compound  symmetry  system  theory  volume [Å³ per atom]
Ti3Mo5  P4/mmm  +1.2% biaxial strain in the (110) plane  HSE06  15.6